DFT results

a single Mo adatom at a B step (with a triangular microfacet) of Ag(111)
functional: r²SCAN+rVV10
remark: the adatom is metastable, as it's lower once it enters or rearranges the surface
nearest-neighbour distance to Ag at the foot of the step: 2.84 angstrom
adatom Bader charge at the step's foot: 0.44 e
Hirshfeld spin moment, absolute value, at the step's foot: 4.27 μ_B